Relaxed structures from a DFT study of Mn substituting for Ti at the coincidence interface of C54 TiSi2(001) with Ta-terminated WC-type TaN(0001)

They can include metastable forms and reference structures, such as a clean host or a free molecule. Learned potentials proposed many of the starting structures, and made any amorphous part.

A slab (MnN57Si84Ta76Ti41, net moment 0.7 μB), relaxed in r2SCAN with the first 59 atoms held:
259
Lattice="11.873 4.1324 0 2.3153 12.3972 0 0 0 34.83" pbc="T T F"
N 11.844 4.145 13.745
N 8.96 4.377 13.738
N 6.085 4.59 13.733
N 10.556 6.762 13.746
N 7.686 6.989 13.722
N 4.837 7.207 13.717
N 1.982 7.398 13.747
N 12.201 9.172 13.735
N 6.466 9.595 13.705
N 3.54 9.807 13.711
N 9.671 14.342 13.713
N 4.454 2.196 13.775
N 1.575 2.393 13.783
N 3.201 4.788 13.755
N 9.325 9.377 13.777
N 10.945 11.767 13.788
N 8.063 11.978 13.762
N 5.159 12.203 13.761
N 12.563 14.166 13.763
Ta 7.452 3.585 15.12
Ta 4.952 8.907 15.101
Ta 4.6 3.892 15.247
Ta 1.677 4.059 15.21
Ta 11.893 5.793 15.221
Ta 8.993 6.063 15.205
Ta 6.201 6.26 15.228
Ta 3.402 6.442 15.21
Ta 10.73 8.451 15.205
Ta 7.803 8.623 15.22
Ta 2.095 9.028 15.248
Ta 12.369 10.837 15.216
Ta 6.556 11.261 15.179
Ta 3.634 11.432 15.209
Ta 11.091 13.462 15.218
Ta 8.157 13.649 15.183
Ta 2.965 1.464 15.34
Ta 9.436 11.041 15.331
Ta 12.641 15.888 15.252
Si 10.111 5.504 17.448
Si 2.297 7.098 17.423
Si 11.968 9.564 17.449
Si 7.32 9.838 17.435
Si 5.025 10.939 17.399
Si 9.688 13.972 17.405
Si 5.088 2.686 17.46
Si 5.08 5.472 17.479
Si 7.348 7.04 17.46
Si 12.4 7.008 17.458
Ti 7.539 4.386 17.619
Ti 4.884 8.118 17.614
Si 2.646 9.87 17.597
Si 12.076 15.005 17.581
Ti 2.792 4.176 17.679
Ti 9.619 8.371 17.657
Ti 11.904 12.332 17.666
Ti 2.766 12.532 17.655
Ti 7.364 12.45 17.655
Si 2.771 1.491 17.88
Si 9.625 11.016 17.877
Ta 2.973 1.469 6.51
Ta 7.47 3.642 6.503
Ta 4.588 3.86 6.506
Ta 1.707 4.078 6.509
Ta 11.966 5.819 6.509
Ta 9.086 6.036 6.503
Ta 6.204 6.253 6.5
Ta 3.323 6.47 6.504
Ta 10.701 8.429 6.508
Ta 7.821 8.647 6.503
Ta 4.939 8.864 6.5
Ta 2.058 9.081 6.504
Ta 12.316 10.82 6.508
Ta 9.436 11.039 6.509
Ta 6.555 11.258 6.505
Ta 3.674 11.475 6.505
Ta 11.05 13.43 6.507
Ta 8.169 13.648 6.508
Ta 12.666 15.823 6.505
N 4.471 2.192 7.983
N 1.591 2.411 7.985
N 11.849 4.152 7.981
N 8.969 4.368 7.977
N 6.086 4.585 7.976
N 3.206 4.802 7.981
N 10.585 6.762 7.981
N 7.704 6.979 7.975
N 4.822 7.195 7.973
N 1.941 7.413 7.979
N 12.2 9.153 7.983
N 9.32 9.373 7.98
N 6.439 9.59 7.975
N 3.556 9.807 7.976
N 10.934 11.763 7.983
N 8.055 11.981 7.981
N 5.172 12.2 7.981
N 12.549 14.155 7.979
N 9.668 14.371 7.98
Ta 2.971 1.469 9.411
Ta 7.468 3.642 9.397
Ta 4.586 3.859 9.404
Ta 1.707 4.077 9.408
Ta 11.964 5.819 9.407
Ta 9.084 6.036 9.399
Ta 6.204 6.253 9.394
Ta 3.322 6.469 9.399
Ta 10.7 8.429 9.405
Ta 7.821 8.647 9.398
Ta 4.939 8.864 9.391
Ta 2.058 9.08 9.4
Ta 12.316 10.82 9.406
Ta 9.436 11.039 9.409
Ta 6.554 11.258 9.401
Ta 3.672 11.475 9.401
Ta 11.05 13.429 9.404
Ta 8.168 13.647 9.404
Ta 12.665 15.823 9.402
N 4.823 7.195 10.845
N 6.442 9.592 10.846
N 3.554 9.808 10.849
N 4.466 2.191 10.867
N 1.59 2.409 10.869
N 11.846 4.152 10.86
N 8.968 4.368 10.852
N 6.084 4.584 10.852
N 3.205 4.799 10.859
N 10.582 6.762 10.859
N 7.703 6.98 10.851
N 1.944 7.412 10.858
N 12.2 9.154 10.862
N 9.322 9.376 10.861
N 10.935 11.761 10.864
N 8.057 11.98 10.861
N 5.171 12.204 10.863
N 12.551 14.155 10.859
N 9.668 14.368 10.854
Ta 2.965 1.468 12.334
Ta 7.467 3.639 12.29
Ta 4.583 3.855 12.313
Ta 1.704 4.075 12.317
Ta 11.957 5.819 12.316
Ta 9.081 6.037 12.303
Ta 6.2 6.252 12.294
Ta 3.327 6.465 12.303
Ta 10.699 8.433 12.312
Ta 7.825 8.654 12.299
Ta 4.942 8.866 12.28
Ta 2.059 9.081 12.307
Ta 12.321 10.821 12.314
Ta 9.443 11.039 12.332
Ta 6.557 11.261 12.303
Ta 3.67 11.477 12.304
Ta 11.054 13.424 12.311
Ta 8.168 13.643 12.307
Ta 12.662 15.821 12.311
Ti 3.788 6.245 19.618
Ti 8.616 6.256 19.614
Si 8.686 3.514 19.707
Si 6.183 4.849 19.689
Si 10.97 4.838 19.722
Si 1.401 4.872 19.697
Si 11.001 7.624 19.681
Si 6.23 7.652 19.69
Si 3.721 8.988 19.703
Ti 6.154 10.378 19.695
Si 13.29 11.799 19.722
Ti 8.564 14.522 19.715
Ti 1.462 2.143 19.809
Si 3.919 3.479 19.781
Si 8.487 9.029 19.768
Ti 10.943 10.354 19.8
Si 3.854 11.779 19.797
Si 8.532 11.794 19.829
Si 6.193 13.107 19.831
Si 10.864 13.124 19.804
Ti 13.299 14.519 19.773
Si 3.784 4.878 21.847
Si 8.55 4.881 21.828
Ti 6.201 6.252 21.842
Si 3.85 7.623 21.82
Si 8.614 7.625 21.83
Si 6.124 8.967 21.839
Si 1.453 0.717 21.907
Ti 3.848 2.129 21.916
Si 1.507 3.544 21.909
Si 6.266 3.535 21.867
Ti 10.973 6.247 21.869
Ti 1.436 6.252 21.866
Si 10.902 8.953 21.897
Ti 3.789 10.353 21.883
Ti 8.546 10.368 21.91
Si 6.193 11.745 21.899
Si 10.94 11.776 21.895
Si 13.264 13.123 21.87
Si 8.512 13.153 21.908
Ti 10.914 14.548 21.887
Si 13.322 15.908 21.885
Si 0.315 1.434 24.021
Si 2.603 2.794 24.042
Si 7.37 2.816 24.03
Ti 5.016 4.21 23.999
Ti 9.774 4.192 23.991
Si 2.669 5.569 24.019
Si 7.418 5.572 23.989
Si 4.952 6.923 23.966
Si 9.722 6.93 23.985
Ti 2.621 8.296 23.97
Ti 7.378 8.32 23.965
Ti 12.129 8.306 24.028
Si 5.039 9.689 23.992
Si 9.795 9.702 24.02
Si 2.585 11.067 24.013
Si 7.322 11.054 24.003
Si 12.087 11.053 23.983
Ti 4.988 12.435 24.028
Ti 9.735 12.457 24.02
Si 12.141 13.838 23.975
Si 7.386 13.858 24.007
Mn 4.982 8.297 25.983
Si 5.028 2.806 26.13
Si 4.95 5.602 26.114
Si 9.775 5.57 26.121
Si 2.535 6.935 26.132
Si 7.304 6.969 26.091
Si 2.688 9.667 26.095
Si 7.415 9.723 26.118
Si 12.091 9.734 26.133
Si 5.024 11.022 26.133
Ti 7.382 12.469 26.12
Ti 12.127 12.454 26.104
Si 12.15 15.179 26.112
Si 2.732 1.422 26.173
Ti 2.611 4.176 26.227
Ti 7.395 4.21 26.213
Si 12.121 6.911 26.154
Ti 9.731 8.302 26.174
Si 9.673 11.066 26.165
Ti 2.637 12.438 26.208
Si 9.803 13.838 26.16
Si 3.983 8.966 28.143
Ti 1.501 2.112 28.245
Ti 8.437 6.216 28.185
Ti 3.712 6.283 28.236
Si 6.041 7.709 28.161
Si 8.367 8.892 28.246
Ti 13.439 14.481 28.219
Ti 8.63 14.587 28.248
Si 8.814 3.334 28.261
Si 4.031 3.431 28.273
Si 10.763 4.939 28.267
Si 1.232 5.01 28.268
Si 5.978 5.043 28.258
Si 11.066 7.553 28.294
Ti 6.258 10.408 28.308
Ti 10.817 10.355 28.287
Si 3.994 11.658 28.254
Si 13.196 11.791 28.332
Si 8.546 11.898 28.302
Si 6.209 13.096 28.326
Si 10.997 13.067 28.334

A slab (MnN57Si84Ta76Ti41, net moment 0.5 μB), relaxed in r2SCAN with the first 59 atoms held:
259
Lattice="11.873 4.1324 0 2.3153 12.3972 0 0 0 34.83" pbc="T T F"
N 11.844 4.145 13.745
N 8.96 4.377 13.738
N 6.085 4.59 13.733
N 10.556 6.762 13.746
N 7.686 6.989 13.722
N 4.837 7.207 13.717
N 1.982 7.398 13.747
N 12.201 9.172 13.735
N 6.466 9.595 13.705
N 3.54 9.807 13.711
N 9.671 14.342 13.713
N 4.454 2.196 13.775
N 1.575 2.393 13.783
N 3.201 4.788 13.755
N 9.325 9.377 13.777
N 10.945 11.767 13.788
N 8.063 11.978 13.762
N 5.159 12.203 13.761
N 12.563 14.166 13.763
Ta 7.452 3.585 15.12
Ta 4.952 8.907 15.101
Ta 4.6 3.892 15.247
Ta 1.677 4.059 15.21
Ta 11.893 5.793 15.221
Ta 8.993 6.063 15.205
Ta 6.201 6.26 15.228
Ta 3.402 6.442 15.21
Ta 10.73 8.451 15.205
Ta 7.803 8.623 15.22
Ta 2.095 9.028 15.248
Ta 12.369 10.837 15.216
Ta 6.556 11.261 15.179
Ta 3.634 11.432 15.209
Ta 11.091 13.462 15.218
Ta 8.157 13.649 15.183
Ta 2.965 1.464 15.34
Ta 9.436 11.041 15.331
Ta 12.641 15.888 15.252
Si 10.111 5.504 17.448
Si 2.297 7.098 17.423
Si 11.968 9.564 17.449
Si 7.32 9.838 17.435
Si 5.025 10.939 17.399
Si 9.688 13.972 17.405
Si 5.088 2.686 17.46
Si 5.08 5.472 17.479
Si 7.348 7.04 17.46
Si 12.4 7.008 17.458
Ti 7.539 4.386 17.619
Ti 4.884 8.118 17.614
Si 2.646 9.87 17.597
Si 12.076 15.005 17.581
Ti 2.792 4.176 17.679
Ti 9.619 8.371 17.657
Ti 11.904 12.332 17.666
Ti 2.766 12.532 17.655
Ti 7.364 12.45 17.655
Si 2.771 1.491 17.88
Si 9.625 11.016 17.877
Mn 7.58 5.306 4.312
Ta 2.969 1.47 6.507
Ta 7.467 3.622 6.514
Ta 4.583 3.858 6.494
Ta 1.706 4.074 6.509
Ta 11.965 5.82 6.508
Ta 9.104 6.044 6.514
Ta 6.187 6.265 6.511
Ta 3.323 6.471 6.501
Ta 10.702 8.428 6.506
Ta 7.822 8.653 6.491
Ta 4.939 8.863 6.499
Ta 2.062 9.081 6.504
Ta 12.315 10.82 6.5
Ta 9.434 11.043 6.508
Ta 6.557 11.26 6.502
Ta 3.674 11.471 6.502
Ta 11.049 13.43 6.505
Ta 8.17 13.649 6.506
Ta 12.671 15.82 6.493
N 4.468 2.192 7.977
N 1.591 2.41 7.983
N 11.851 4.15 7.975
N 8.975 4.364 7.975
N 6.079 4.581 7.974
N 3.203 4.8 7.976
N 10.596 6.767 7.984
N 7.705 6.987 7.973
N 4.811 7.202 7.977
N 1.941 7.411 7.976
N 12.199 9.154 7.98
N 9.32 9.376 7.975
N 6.441 9.593 7.97
N 3.558 9.807 7.974
N 10.936 11.763 7.979
N 8.054 11.982 7.98
N 5.172 12.2 7.978
N 12.552 14.154 7.974
N 9.668 14.359 7.983
Ta 2.971 1.469 9.41
Ta 7.468 3.642 9.399
Ta 4.586 3.858 9.403
Ta 1.706 4.077 9.408
Ta 11.965 5.818 9.408
Ta 9.084 6.036 9.401
Ta 6.204 6.253 9.397
Ta 3.321 6.469 9.4
Ta 10.7 8.43 9.406
Ta 7.821 8.648 9.397
Ta 4.939 8.865 9.393
Ta 2.058 9.08 9.4
Ta 12.316 10.82 9.404
Ta 9.436 11.039 9.409
Ta 6.554 11.258 9.401
Ta 3.672 11.475 9.401
Ta 11.052 13.428 9.405
Ta 8.167 13.647 9.405
Ta 12.665 15.822 9.401
N 4.823 7.195 10.845
N 6.443 9.593 10.846
N 3.555 9.808 10.848
N 4.465 2.192 10.866
N 1.59 2.408 10.869
N 11.846 4.151 10.859
N 8.969 4.367 10.852
N 6.084 4.584 10.852
N 3.205 4.799 10.859
N 10.582 6.763 10.86
N 7.703 6.981 10.851
N 1.944 7.412 10.857
N 12.2 9.154 10.861
N 9.322 9.376 10.86
N 10.935 11.761 10.864
N 8.057 11.98 10.861
N 5.171 12.204 10.862
N 12.552 14.155 10.859
N 9.668 14.368 10.855
Ta 2.965 1.468 12.334
Ta 7.467 3.639 12.29
Ta 4.583 3.855 12.313
Ta 1.704 4.075 12.316
Ta 11.957 5.819 12.316
Ta 9.082 6.037 12.303
Ta 6.2 6.252 12.294
Ta 3.327 6.464 12.303
Ta 10.699 8.433 12.312
Ta 7.825 8.654 12.299
Ta 4.942 8.866 12.28
Ta 2.059 9.081 12.307
Ta 12.321 10.821 12.313
Ta 9.442 11.039 12.331
Ta 6.557 11.261 12.302
Ta 3.67 11.477 12.304
Ta 11.054 13.424 12.311
Ta 8.168 13.643 12.307
Ta 12.662 15.82 12.311
Ti 3.791 6.246 19.619
Ti 8.615 6.257 19.623
Si 8.69 3.521 19.714
Si 6.186 4.848 19.691
Si 10.972 4.843 19.724
Si 1.402 4.875 19.693
Si 6.229 7.65 19.697
Si 11 7.626 19.681
Si 3.725 8.982 19.703
Ti 6.153 10.374 19.7
Si 13.291 11.801 19.722
Ti 8.567 14.521 19.712
Ti 1.461 2.146 19.801
Si 3.919 3.477 19.778
Si 8.486 9.015 19.783
Ti 10.942 10.353 19.798
Si 3.854 11.784 19.788
Si 8.53 11.79 19.83
Si 6.195 13.106 19.831
Si 10.866 13.122 19.804
Ti 13.301 14.522 19.777
Si 3.791 4.876 21.842
Ti 6.211 6.24 21.845
Si 3.854 7.62 21.825
Si 1.446 0.725 21.892
Ti 3.847 2.131 21.913
Si 1.5 3.548 21.898
Si 6.281 3.531 21.863
Si 8.546 4.879 21.86
Ti 1.439 6.249 21.86
Ti 10.96 6.259 21.866
Si 8.619 7.625 21.87
Si 6.143 8.962 21.86
Si 10.89 8.954 21.897
Ti 3.794 10.361 21.862
Ti 8.55 10.372 21.917
Si 6.192 11.743 21.895
Si 10.945 11.773 21.892
Si 13.276 13.121 21.874
Si 8.519 13.155 21.902
Ti 10.919 14.542 21.885
Si 13.308 15.92 21.893
Si 0.294 1.454 23.985
Si 2.603 2.808 24.028
Si 7.387 2.813 24.024
Ti 5.032 4.194 23.988
Ti 9.792 4.218 24.036
Si 2.672 5.565 24.004
Si 7.455 5.596 24.042
Si 4.989 6.917 23.956
Ti 2.633 8.305 23.984
Ti 7.364 8.287 24.027
Ti 12.124 8.311 24.022
Si 5.024 9.714 23.97
Si 9.779 9.688 24.038
Si 12.094 11.048 23.977
Si 2.583 11.056 23.975
Si 7.342 11.076 24.002
Ti 4.978 12.457 24.009
Ti 9.737 12.45 24.01
Si 7.387 13.85 23.998
Si 12.133 13.821 23.975
Si 9.704 6.909 24.054
Si 5.038 2.796 26.113
Si 5.013 5.605 26.089
Si 2.574 6.939 26.131
Si 12.15 6.897 26.115
Ti 4.996 8.314 26.075
Si 2.673 9.7 26.128
Si 7.304 9.742 26.104
Si 12.115 9.72 26.119
Si 4.93 11.062 26.142
Si 9.663 11.07 26.15
Ti 2.609 12.449 26.089
Ti 12.114 12.424 26.099
Ti 7.362 12.478 26.12
Si 9.809 13.829 26.143
Si 12.177 15.152 26.097
Si 2.715 1.437 26.154
Ti 2.642 4.189 26.204
Ti 7.396 4.164 26.221
Ti 9.764 8.339 26.232
Si 9.698 5.585 26.363
Si 7.459 6.914 26.354
Si 8.858 3.326 28.193
Si 5.964 4.98 28.212
Ti 3.75 6.213 28.241
Si 11.193 7.532 28.232
Si 3.818 8.924 28.245
Si 8.302 9.172 28.198
Ti 10.833 10.327 28.241
Ti 8.648 14.584 28.23
Ti 1.532 2.159 28.263
Si 4.012 3.368 28.255
Si 11.084 4.788 28.333
Si 1.275 5.009 28.253
Si 6.071 7.709 28.325
Ti 6.111 10.427 28.296
Si 3.787 11.839 28.258
Si 13.281 11.785 28.285
Si 8.535 11.86 28.31
Si 10.958 13.043 28.301
Si 6.192 13.121 28.303
Ti 13.369 14.47 28.288

A slab (MnN57Si84Ta76Ti41, net moment 0.7 μB), relaxed in r2SCAN with the first 59 atoms held:
259
Lattice="11.873 4.1324 0 2.3153 12.3972 0 0 0 34.83" pbc="T T F"
N 11.844 4.145 13.745
N 8.96 4.377 13.738
N 6.085 4.59 13.733
N 10.556 6.762 13.746
N 7.686 6.989 13.722
N 4.837 7.207 13.717
N 1.982 7.398 13.747
N 12.201 9.172 13.735
N 6.466 9.595 13.705
N 3.54 9.807 13.711
N 9.671 14.342 13.713
N 4.454 2.196 13.775
N 1.575 2.393 13.783
N 3.201 4.788 13.755
N 9.325 9.377 13.777
N 10.945 11.767 13.788
N 8.063 11.978 13.762
N 5.159 12.203 13.761
N 12.563 14.166 13.763
Ta 7.452 3.585 15.12
Ta 4.952 8.907 15.101
Ta 4.6 3.892 15.247
Ta 1.677 4.059 15.21
Ta 11.893 5.793 15.221
Ta 8.993 6.063 15.205
Ta 6.201 6.26 15.228
Ta 3.402 6.442 15.21
Ta 10.73 8.451 15.205
Ta 7.803 8.623 15.22
Ta 2.095 9.028 15.248
Ta 12.369 10.837 15.216
Ta 6.556 11.261 15.179
Ta 3.634 11.432 15.209
Ta 11.091 13.462 15.218
Ta 8.157 13.649 15.183
Ta 2.965 1.464 15.34
Ta 9.436 11.041 15.331
Ta 12.641 15.888 15.252
Si 10.111 5.504 17.448
Si 2.297 7.098 17.423
Si 11.968 9.564 17.449
Si 7.32 9.838 17.435
Si 5.025 10.939 17.399
Si 9.688 13.972 17.405
Si 5.088 2.686 17.46
Si 5.08 5.472 17.479
Si 7.348 7.04 17.46
Si 12.4 7.008 17.458
Ti 7.539 4.386 17.619
Ti 4.884 8.118 17.614
Si 2.646 9.87 17.597
Si 12.076 15.005 17.581
Ti 2.792 4.176 17.679
Ti 9.619 8.371 17.657
Ti 11.904 12.332 17.666
Ti 2.766 12.532 17.655
Ti 7.364 12.45 17.655
Si 2.771 1.491 17.88
Si 9.625 11.016 17.877
Ta 2.973 1.469 6.51
Ta 7.47 3.642 6.503
Ta 4.588 3.86 6.506
Ta 1.707 4.078 6.509
Ta 11.966 5.819 6.509
Ta 9.086 6.036 6.503
Ta 6.204 6.253 6.5
Ta 3.323 6.47 6.504
Ta 10.701 8.429 6.508
Ta 7.821 8.647 6.503
Ta 4.939 8.864 6.5
Ta 2.058 9.081 6.504
Ta 12.316 10.82 6.508
Ta 9.436 11.039 6.509
Ta 6.555 11.258 6.505
Ta 3.674 11.475 6.505
Ta 11.05 13.43 6.507
Ta 8.169 13.648 6.508
Ta 12.666 15.823 6.505
N 4.471 2.192 7.983
N 1.591 2.411 7.985
N 11.849 4.152 7.981
N 8.969 4.368 7.977
N 6.086 4.585 7.976
N 3.206 4.802 7.981
N 10.585 6.762 7.981
N 7.704 6.979 7.975
N 4.822 7.195 7.973
N 1.942 7.413 7.979
N 12.2 9.153 7.983
N 9.32 9.373 7.98
N 6.439 9.59 7.975
N 3.556 9.807 7.976
N 10.934 11.763 7.983
N 8.055 11.981 7.981
N 5.172 12.2 7.981
N 12.549 14.155 7.979
N 9.668 14.371 7.98
Ta 2.971 1.469 9.411
Ta 7.468 3.642 9.397
Ta 4.586 3.859 9.404
Ta 1.707 4.077 9.408
Ta 11.964 5.819 9.407
Ta 9.084 6.036 9.399
Ta 6.204 6.253 9.394
Ta 3.322 6.469 9.399
Ta 10.7 8.429 9.405
Ta 7.821 8.647 9.397
Ta 4.939 8.864 9.391
Ta 2.058 9.08 9.4
Ta 12.316 10.82 9.406
Ta 9.436 11.039 9.409
Ta 6.554 11.258 9.401
Ta 3.672 11.475 9.401
Ta 11.05 13.429 9.404
Ta 8.168 13.647 9.404
Ta 12.665 15.823 9.402
N 4.823 7.195 10.845
N 6.442 9.592 10.846
N 3.554 9.808 10.849
N 4.466 2.191 10.867
N 1.59 2.409 10.869
N 11.846 4.152 10.86
N 8.968 4.368 10.852
N 6.084 4.584 10.852
N 3.205 4.799 10.859
N 10.582 6.762 10.859
N 7.703 6.98 10.851
N 1.944 7.412 10.858
N 12.2 9.154 10.862
N 9.322 9.376 10.861
N 10.935 11.761 10.864
N 8.057 11.98 10.861
N 5.171 12.204 10.863
N 12.551 14.155 10.859
N 9.668 14.368 10.854
Ta 2.965 1.468 12.334
Ta 7.467 3.639 12.29
Ta 4.583 3.855 12.313
Ta 1.704 4.075 12.317
Ta 11.957 5.819 12.316
Ta 9.082 6.037 12.303
Ta 6.201 6.252 12.294
Ta 3.327 6.465 12.303
Ta 10.699 8.433 12.312
Ta 7.825 8.654 12.299
Ta 4.942 8.866 12.28
Ta 2.059 9.081 12.307
Ta 12.321 10.821 12.314
Ta 9.443 11.039 12.332
Ta 6.557 11.261 12.303
Ta 3.67 11.477 12.304
Ta 11.054 13.424 12.311
Ta 8.168 13.643 12.307
Ta 12.662 15.821 12.311
Ti 3.795 6.25 19.623
Ti 8.615 6.256 19.603
Si 8.678 3.502 19.699
Si 6.186 4.844 19.682
Si 10.968 4.829 19.715
Si 1.409 4.877 19.697
Si 10.998 7.626 19.672
Si 6.23 7.663 19.689
Si 3.722 8.988 19.713
Ti 6.153 10.383 19.699
Si 13.296 11.803 19.727
Ti 8.56 14.516 19.713
Ti 1.455 2.14 19.804
Si 3.91 3.474 19.782
Si 8.491 9.037 19.765
Ti 10.948 10.359 19.8
Si 3.852 11.775 19.801
Si 8.534 11.796 19.834
Si 6.186 13.101 19.836
Si 10.859 13.117 19.809
Ti 13.296 14.511 19.778
Si 3.787 4.881 21.84
Si 8.56 4.878 21.797
Ti 10.981 6.245 21.845
Ti 6.186 6.253 21.822
Si 3.84 7.627 21.839
Si 8.602 7.625 21.806
Si 6.115 8.977 21.85
Si 1.456 0.719 21.906
Ti 3.862 2.12 21.922
Si 1.502 3.544 21.895
Si 6.266 3.528 21.853
Ti 1.422 6.257 21.87
Si 10.903 8.956 21.888
Ti 3.793 10.36 21.896
Ti 8.537 10.377 21.915
Si 6.202 11.744 21.92
Si 10.951 11.777 21.913
Si 8.511 13.148 21.925
Si 13.263 13.12 21.9
Ti 10.929 14.537 21.884
Si 13.335 15.902 21.882
Si 7.424 5.565 23.916
Si 9.729 6.938 23.928
Ti 7.392 8.331 23.947
Si 0.301 1.434 24.027
Si 2.602 2.79 24
Si 7.358 2.779 23.97
Ti 5.013 4.181 23.984
Ti 9.759 4.173 23.954
Si 2.668 5.582 23.974
Si 4.977 6.934 23.997
Ti 2.63 8.319 24.008
Ti 12.139 8.322 24.018
Si 5.034 9.69 24.017
Si 9.804 9.718 23.987
Si 2.57 11.074 24.021
Ti 4.977 12.44 24.033
Ti 9.734 12.448 24.039
Si 12.145 13.836 24.034
Si 7.327 11.057 24.059
Si 12.099 11.066 24.052
Si 7.375 13.829 24.071
Si 9.816 5.588 26.024
Si 7.339 6.909 26.016
Ti 2.641 4.189 26.104
Ti 7.387 4.193 26.062
Si 5.081 5.556 26.133
Si 2.65 6.915 26.128
Ti 9.772 8.307 26.077
Si 2.603 9.711 26.143
Si 7.447 9.651 26.149
Si 9.709 13.869 26.147
Si 12.026 15.24 26.141
Si 2.633 1.459 26.152
Si 4.96 2.826 26.174
Si 12.08 6.943 26.162
Ti 5.017 8.315 26.208
Si 12.192 9.687 26.183
Si 4.993 11.045 26.155
Si 9.762 11.029 26.154
Ti 2.58 12.443 26.219
Ti 12.117 12.462 26.241
Ti 7.353 12.437 26.259
Mn 8.574 6.247 27.828
Ti 6.245 10.281 28.244
Ti 13.227 14.609 28.236
Ti 1.333 2.11 28.278
Ti 6.201 2.235 28.281
Si 3.729 3.552 28.336
Si 8.561 3.762 28.336
Si 1.571 4.823 28.346
Si 6.423 4.993 28.321
Si 10.682 4.996 28.262
Ti 3.955 6.268 28.254
Si 1.622 7.461 28.271
Si 6.469 7.498 28.256
Si 10.722 7.5 28.341
Si 8.587 8.73 28.348
Si 3.596 9.095 28.287
Ti 10.954 10.262 28.291
Si 4.001 11.659 28.296
Si 8.762 11.654 28.283
Si 10.717 13.247 28.277
Si 5.972 13.298 28.292
